According to r2SCAN+rVV10, one S atom on free-standing monolayer 1H-WSe₂ lacking two Se atoms, one from each face and as near each other as possible (remark: bonds of the sheet break open; only between two bound sites, not for getting free; assumes that the spin changes freely; leaving the opening costs more) has a zero-point correction to the barrier for crossing the sheet from where the species lands of -0.01 eV.